crystal	space group	system	functional	magnetic moment [μB per atom]
hexagonal Co-Cu-In compound Co₃CuIn₂	P6̄m2, #187	at p = 12 GPa	WC	0.55
trigonal vanadium tungsten molybdenum sulfide VW₂MoS₈	P3m1, #156	fixed TaW₂MoS₈ cell	PBE	0.07
orthorhombic Mn-Fe-Pt-Co compound MnFePtCo	Pmmm, #47	-	r²SCAN+rVV10	0.00
rhombohedral Fe-Pt-Ni compound Fe₂PtNi₂	R3̄m, #166	-	r2SCAN	1.50